cubic Laves phase NbBe2: calculated and measured properties

Formation energy: calculated: GGA-PBE -0.186 eV/atom; r²SCAN -0.214 eV/atom; r2SCAN+rVV10 -0.208 eV/atom | measured: -61.09 kJ/mol, or -0.2111 eV/atom (formation enthalpy, 298.15 K); -14.6 kcal/mol, or -0.211 eV/atom (formation enthalpy, 298 K)
Superconducting temperature: calculated: anisotropic Eliashberg theory in PBEsol 0.1 K; isotropic Eliashberg theory in PBEsol 0 K | measured: 2.15 K (cubic)
Density: calculated: r²SCAN 5.29 g/cm³; r2SCAN+rVV10 5.31 g/cm³; GGA-PBE 5.29 g/cm³ | measured: 5.279 g/cm³ (X-ray density)
Band gap: calculated: GGA-PBE 0.00 eV; r²SCAN 0.00 eV; r2SCAN+rVV10 0.00 eV | measured: 0 eV (cubic, a metal, no gap)